Task: estimate the r2SCAN meta-GGA result for ordered Ta<sub>0.5</sub>Nb<sub>2.5</sub>Co (space group #139).
Answer: lowest zone-center optical phonon frequency (negative if imaginary) 13.81 cm⁻¹